DFT results

* GaAlTeS (space group P3m1), -2.4% biaxial strain in the (0001) plane: HSE06+D3(BJ) calculated band gap E$_g$ 1.11 eV
* CrSnO$_2$ (space group P6$_3$/mmc), ε$_{biax}$ = +1.5% in the (11-20) plane, all other strains zero: LDA calculated band gap E$_g$ 0.00 eV